With r2SCAN+rVV10//rev-vdW-DF2, we obtain for the dissociation of adsorbed CH3C(CH2)(CH3)NH2 into adsorbed CH3C(CH)(CH3)NH2 and H on W(110) (remark: not checked against measurements) a surface reaction energy ΔE, each adsorbate in its own cell of -0.89 eV.
With PBEsol, we obtain for a single Bi adatom at a close-packed step on the Au(100) surface (remark: the same calculation in r2SCAN+rVV10 missed its lab check on barriers) an activation energy for adatom hopping on the upper terrace of 0.845 eV, a migration barrier along the step bottom, by hopping of 0.412 eV, a barrier for adatom descent by rolling over the step edge, from the upper-edge site of 1.148 eV, a ΔE_ES for the hopping mechanism, E_TS(descent) − E_TS(terrace) of 0.249 eV, a push-out barrier for step descent, from the upper edge of 0.869 eV and an Ehrlich–Schwöbel barrier via atomic exchange (saddle-point energy at the step minus that on the terrace) of -0.031 eV.